- CaAuAs (space group P6<sub>3</sub>/mmc): DFT (r2SCAN) magnitude of e²qQ/h at the As site 117 MHz, highest ν<sub>NQR</sub>(As) 58.3 MHz
- Fe<sub>2</sub>CoPt<sub>4</sub>Cu (space group P4mm): DFT (r2SCAN) magnitude of e²qQ/h at the Cu site 0.918 MHz, highest ν<sub>NQR</sub>(Cu) 0.459 MHz
- NiZn<sub>2</sub>In (space group Cmcm): DFT (r2SCAN) magnitude of e²qQ/h at the Zn site 14.4 MHz, highest ν<sub>NQR</sub>(Zn) 4.11 MHz, electric field gradient V<sub>zz</sub> at In 19.1 ×10²¹ V/m², In quadrupolar asymmetry parameter η<sub>Q</sub> 0.84, magnitude of e²qQ/h at the In site 356 MHz, highest ν<sub>NQR</sub>(In) 55.7 MHz
- C<sub>16</sub>H<sub>12</sub>Br<sub>2</sub>CuN<sub>8</sub> (space group P-1): r²SCAN+rVV10 magnitude of e²qQ/h at the Br site 223 MHz, highest ν<sub>NQR</sub>(Br) 112 MHz
- AuHf<sub>4</sub>N<sub>2</sub>S (space group P-6m2): DFT (r2SCAN) magnitude of e²qQ/h at the S site 8.36 MHz, highest ν<sub>NQR</sub>(S) 4.18 MHz
- Y<sub>10</sub>Ge<sub>3</sub>Sb<sub>3</sub> (space group P-62m): DFT (r2SCAN) magnitude of e²qQ/h at the Sb site 120 MHz, highest ν<sub>NQR</sub>(Sb) 35.5 MHz
- Ti<sub>2</sub>Pd<sub>9</sub>Al (space group P4/mmm): DFT (r2SCAN) magnitude of e²qQ/h at the Al site 0.169 MHz, highest ν<sub>NQR</sub>(Al) 0.051 MHz
- Cr3NiN (space group P21/m): DFT (r2SCAN) magnitude of e²qQ/h at the N site 0.320 MHz, highest ν<sub>NQR</sub>(N) 0.315 MHz
- Rh<sub>2</sub>GeSb (space group Pmn2<sub>1</sub>): DFT (r2SCAN) magnitude of e²qQ/h at the Sb site 166 MHz, highest ν<sub>NQR</sub>(Sb) 46.4 MHz
- Co3InSn5 (space group P6/mmm): DFT (r2SCAN) magnitude of e²qQ/h at the In site 26.4 MHz, highest ν<sub>NQR</sub>(In) 4.25 MHz
- NpBrClF (space group R3m): r²SCAN+rVV10 magnitude of e²qQ/h at the Cl site 0.055 MHz, highest ν<sub>NQR</sub>(Cl) 0.028 MHz, electric field gradient V<sub>zz</sub> at F -5.47 ×10²¹ V/m², F quadrupolar asymmetry parameter η<sub>Q</sub> 0.00
- RbMgTiF<sub>6</sub> (space group Imma): r²SCAN+U magnitude of e²qQ/h at the Mg site 6.86 MHz, highest ν<sub>NQR</sub>(Mg) 2.05 MHz, electric field gradient V<sub>zz</sub> at Ti 6.31 ×10²¹ V/m², Ti quadrupolar asymmetry parameter η<sub>Q</sub> 0.83, magnitude of e²qQ/h at the Ti site 37.7 MHz, highest ν<sub>NQR</sub>(Ti) 7.48 MHz
- CsCuUSe<sub>3</sub> (space group Cmcm): r²SCAN+rVV10 magnitude of e²qQ/h at the Cu site 3.09 MHz, highest ν<sub>NQR</sub>(Cu) 1.60 MHz
- Ta<sub>3</sub>VS<sub>6</sub> (space group P6<sub>3</sub>22): DFT (r2SCAN) magnitude of e²qQ/h at the S site 4.07 MHz, highest ν<sub>NQR</sub>(S) 2.04 MHz
- CsOH (space group Pnma): DFT (r2SCAN) magnitude of e²qQ/h at the O site 7.66 MHz, highest ν<sub>NQR</sub>(O) 2.30 MHz, electric field gradient V<sub>zz</sub> at H 4.08 ×10²¹ V/m², H quadrupolar asymmetry parameter η<sub>Q</sub> 0.00, magnitude of e²qQ/h at the H site 0.282 MHz, highest ν<sub>NQR</sub>(H) 0.211 MHz
- La<sub>2</sub>ScInO<sub>6</sub> (space group P2<sub>1</sub>/c): DFT (r2SCAN) magnitude of e²qQ/h at the Sc site 3.87 MHz, highest ν<sub>NQR</sub>(Sc) 0.761 MHz, electric field gradient V<sub>zz</sub> at In 1.87 ×10²¹ V/m², In quadrupolar asymmetry parameter η<sub>Q</sub> 0.72, magnitude of e²qQ/h at the In site 34.9 MHz, highest ν<sub>NQR</sub>(In) 5.56 MHz